Computed values

When a (201)-oriented V₂FeB₂ surface in P4/mbm is calculated with r²SCAN, the work function is 4.67 eV. When a (531)-oriented ammonium hexachloroplatinate surface in Fm3̄m is calculated with r²SCAN+rVV10 (remark: perhaps lowered by a distortion), the surface energy is 0.26 J/m2. We ran rev-vdW-DF2 on a (001)-oriented Ga₂Sb₂Te₅ surface in C2/m and found that its work function is 5.02 eV. When Y4BeI5 in C2/m is calculated with r²SCAN, the shear modulus is 17 GPa and the Young's modulus is 42 GPa. When the (3-1-21) surface of Mo2AlGe3 in P3212 is calculated with r²SCAN, the surface energy is 1.84 J/m2. When a (131̄)-oriented Ca₇CuV₈O₁₆ surface in C2 is calculated with r²SCAN, the surface energy is 1.17 J/m2. We ran r²SCAN on BaZnAsF in P4/nmm and found that its energy of formation is -2.12 eV/atom. When Sr2Mg2P3 in C2/m is calculated with r²SCAN, the density is 3.13 g/cm³, the energy above competing phases is 31 meV/atom and the cohesive energy is 3.61 eV/atom. We ran r²SCAN on BiIrO₄ in C2/c and found that its energy of formation is -1.03 eV/atom. We ran HSE06 on TlDyTe₄ in P4/nbm (remark: 4f levels left out) and found that its computed least direct gap is 1.59 eV and its computed band gap with spin-orbit coupling is 0.43 eV. We ran r²SCAN on TaV₂C₂ in P3̄m1 (spin-paired calculation) and found that its density is 9.12 g/cm³, its cohesive energy is 7.04 eV/atom and its states at Fermi level is 0.554 per eV per atom. When Ti₃Sn₇O₂₀ in Cmmm is calculated with HSE06, the volume is 11.5 Å³/atom. We ran r²SCAN on strontium zinc oxide in Pnma and found that its elongation of the equilibrium shape is 1.01, its flatness of the equilibrium shape is 1.01, its share of the equilibrium shape on its main form of face is 38 %, its mean surface energy of the equilibrium shape is 0.93 J/m², its formation energy of a 5 nm particle is -2.217 eV per atom and its sphericity of the equilibrium shape is 0.906. We ran r²SCAN on Zr₃TiC₄ in Cmmm and found that its volume is 12.4 Å³/atom. We ran r²SCAN on PtGeSb in Pbca and found that its energy of formation is -0.47 eV/atom. We ran HSE06 on Na7Sr8Mn8PdH48 in P1 and found that its computed band gap is 2.02 eV.